Computed values

A lead atom occupying a gallium lattice site in indium gallium zinc oxide (ZnInGaO4) (R3m) was studied in HSE06 (remark: a lower state may be missing; a charge may not be stable; this method missed its lab check on levels), where its zero phonon line (hole capture at charge 0) equals 2.59 eV, its relaxation energy (hole capture at charge 0) equals 0.92 eV, its mean phonon energy (hole capture at charge 0) equals 70 meV, its lower bound on the Huang Rhys factor (hole capture at charge 0) equals 13.2, its classical barrier to nonradiative capture (hole capture at charge 0) equals 0.75 eV and its emission peak if radiative (hole capture at charge 0) equals 1.67 eV.

Within LDA, 12.5% Ce-substituted polar orthorhombic HfO2 (Pca21) with layer-by-layer dopant filling of adjacent cation planes normal to b (unstrained Hf28Ce4O64 supercell) (remark: not checked against measurements) is found to have a mean optical permittivity of 5.51.